[r2SCAN+U] triclinic Cu2TiF8 in P-1: formation energy per atom = -2.59 eV/atom
[PBEsol+DMFT at 600 K with a fixed double counting, paramagnetic] monoclinic CuMnCl4 in P2_1/c, double counting: fixed, kelvin: 600: E_g (DMFT, paramagnetic) = 0.5 eV, max. long-lived local moment m_z (DMFT, PM phase) = 4.7 μB, highest DMFT-calculated instantaneous local moment along the quantization axis = 4.74 μB
[DFT-r2SCAN] tetragonal RbZn4SbAs2 in P4/nmm: ρ_calc = 5.34 g cm⁻³, signed distance to the hull of all other phases (positive above) = 11 meV/atom, cohesion energy = 2.19 eV/atom
[DFT-HSE06] Na2CoO3 in C2/m: computed VBM–CBM gap = 2.76 eV
[r2SCAN+rVV10] CaAgUCl6 in P-3: ρ_calc = 4.87 g cm⁻³, signed distance to the hull of all other phases (positive above) = 37 meV/atom, cohesion energy = 4.27 eV/atom
[DFT-r2SCAN] YCo2 in P63/mmc: maximum atomic magnetic moment μ_max = 1.71 μB, magnetization = 0.62 T, absolute value of the spin polarization at E_F = 33 %, min(E_non-FM) − E_FM = 40.9 meV per magnetic atom [experiment: YCo2 (amorphous): saturation moment per atom = 1.07 μB (per Co atom, extrapolated to 0 K)]
[DFT-r2SCAN] tetragonal LuCoGeH in P4/nmm: ρ_calc = 9.82 g cm⁻³, signed distance to the hull of all other phases (positive above) = -31 meV/atom, cohesion energy = 4.44 eV/atom, density of states at the Fermi level = 0.32 per eV per atom
[DFT-r2SCAN] cubic NaBa2TcH6 in Fm-3m: formation energy per atom = -0.51 eV/atom